Calculated properties

## Bi₁₇In₆GaO₃₆ [P1, no. 1], nonmagnetic calculation
r2SCANh results
mean atomic volume: 16.2 Å³ per atom

## HfV3O9 [Cc]
r2SCAN+U results
B_0: 37 GPa

## Hg₂CdTe₂Se [Cmc2₁, no. 36], hydrogen interstitial (Hᵢ)
r2SCAN+rVV10, against HSE06's band edges results
H⁺ interstitial formation energy at the valence band edge: 0.89 eV

## Ga₄SnC₄ [P6₃mc, no. 186]
r²SCAN results
ρ: 6.23 g/cc
decomposition energy ΔE_d (compound minus competing phases): 562 meV per atom
cohesive energy per atom: 4.44 eV/atom

## wurtzite CdSe [P63mc]
the study of doping limits (r2SCAN, against HSE06's band edges) results
n-type doping limit below the conduction band minimum: -0.97 eV
E_F − E_V at the p-type doping limit: -0.23 eV

## NiC₈O₂N₆H₁₂S₂ [P2₁/c, no. 14]
r2SCAN+rVV10 results
maximum local moment m_max: 1.67 μB
μ_0M: 0.00 T
lowest energy among non-FM spin configurations, referenced to FM: -1 meV per magnetic atom

## SrBi2O4 [C2/m], Ge on Bi's site
the study of a defect (r2SCAN+rVV10, against HSE06's band edges) results
defect formation energy (DFE) with E_F at the center of the band gap, under defect-favoring growth conditions: 1.67 eV

## Sc₃Hf₂Si₄ [Pnma, no. 62]
r²SCAN results
elastic shear modulus: 68 GPa
Young's modulus of elasticity: 171 GPa